First-principles data

When a Ga atom (neighbours O at 1.81, 1.82, 1.87 and 1.89 Å; nearest metal Ga at 3.02 Å; 5.18 Å from the defect) at an O vacancy holding one H (charge 0; as H on metal; the missing O was bonded to 3 Ga; nearest metals Ga at 1.8 Å, Ga at 1.9 Å, Ga at 2.8 Å, Ga at 2.9 Å and Zn at 3.4 Å) in amorphous gallium zinc oxide with an atomic Ga:Zn ratio of 5:1 is calculated with LAK on r²SCAN geometries (remark: not checked against measurements; a learned potential made the glass; the structure isn't a minimum in HSE06; the isotropic part lacks core polarization; this form is never the stable one in HSE06), the isotropic hyperfine parameter for ⁶⁹Ga is 39.5 MHz, the smallest-magnitude ⁶⁹Ga A-tensor principal value is 36.6 MHz, the ⁶⁹Ga HFC tensor principal value of intermediate magnitude is 37.1 MHz and the ⁶⁹Ga hyperfine tensor eigenvalue of greatest magnitude is 45.0 MHz.
We ran HSE06 on r²SCAN geometries on a Ga atom (neighbours O at 1.85, 1.88 and 1.93 Å; H at 2.05 Å; nearest metal Ga at 3.09 Å; 1.83 Å from the defect) with the most spin in its sphere at an O vacancy holding one H (charge 0; as H on metal; the missing O was bonded to 3 Ga; nearest metals Ga at 1.8 Å, Ga at 2.2 Å, Ga at 2.2 Å, Ga at 3.0 Å and Ga at 3.2 Å) in amorphous-phase Ga2O3 (remark: not checked against measurements; a learned potential made the glass; this method's Ga and In couplings were 30 to 70% too small in two measured radicals; the isotropic part lacks core polarization; this form is never the stable one in HSE06) and found that its isotropic hyperfine parameter for ⁶⁹Ga is 4112 MHz, its smallest-magnitude ⁶⁹Ga A-tensor principal value is 4041 MHz, its ⁶⁹Ga HFC tensor principal value of intermediate magnitude is 4045 MHz and its ⁶⁹Ga hyperfine tensor eigenvalue of greatest magnitude is 4250 MHz.
When a Ga atom (neighbours O at 1.80, 1.83, 1.89 and 1.91 Å; nearest metal Zn at 3.04 Å; 2.96 Å from the defect) at interstitial H (charge 0; as H on metal; nearest metals In at 1.8 Å, Ga at 3.0 Å, Ga at 3.6 Å, Zn at 3.6 Å and Zn at 4.3 Å) in amorphous InGaZnO4 of low density (4.75 g/cm³) is calculated with LAK on r²SCAN geometries (remark: a learned potential made the glass; the structure isn't a minimum in HSE06; the isotropic part lacks core polarization; this form is never the stable one in HSE06), the isotropic hyperfine parameter for ⁶⁹Ga is -44.1 MHz, the smallest-magnitude ⁶⁹Ga A-tensor principal value is -41.9 MHz, the ⁶⁹Ga HFC tensor principal value of intermediate magnitude is -44.5 MHz and the ⁶⁹Ga hyperfine tensor eigenvalue of greatest magnitude is -45.8 MHz.
We ran LAK on r²SCAN geometries on a Ga atom (neighbours O at 1.82, 1.85, 1.86 and 1.93 Å; nearest metal Ga at 2.83 Å; 4.56 Å from the defect) at an O vacancy (charge +1; the missing O was bonded to 2 Ga and 1 Zn; nearest metals Ga at 1.8 Å, Zn at 2.1 Å, Ga at 2.6 Å, Zn at 3.2 Å and Ga at 3.5 Å) in amorphous gallium zinc oxide with an atomic Ga:Zn ratio of 1:1 (remark: not checked against measurements; a learned potential made the glass; the isotropic part lacks core polarization; this form is never the stable one in HSE06) and found that its isotropic hyperfine parameter for ⁶⁹Ga is 87.7 MHz, its smallest-magnitude ⁶⁹Ga A-tensor principal value is 83.8 MHz, its ⁶⁹Ga HFC tensor principal value of intermediate magnitude is 84.0 MHz and its ⁶⁹Ga hyperfine tensor eigenvalue of greatest magnitude is 95.3 MHz.